DFT results

Within mBEEF, Nb2Ni (I4/mcm) (remark: doubtful: it includes the strain energy of another functional's geometry) is found to have a formation energy of -0.17 eV/atom.